Simulation summary

Task: estimate the DFT-r2SCAN result for Sr2MgMn2As2O2 (No. 139).
Answer: strain at the best match to Fe(001) that keeps its symmetry 1.2 %, smallest cell that fits Fe(001) within 2% 16 Å², strain at the best simple match to Fe(001) that keeps its symmetry 1.2 % and strain at the best simple match to Fe(001) 1.2 %